[MACE-MPA-0 (machine-learned potential)] Sc2InGaO6 [No. 146]: polycrystalline shear modulus in the Voigt-Reuss-Hill approximation = 72.60 GPa, Young's modulus (Voigt–Reuss–Hill average) = 190.2 GPa, elastic constant C11 = 281.7 GPa, elastic constant C12 = 138.5 GPa, elastic constant C13 = 104.0 GPa, elastic constant C33 = 249.8 GPa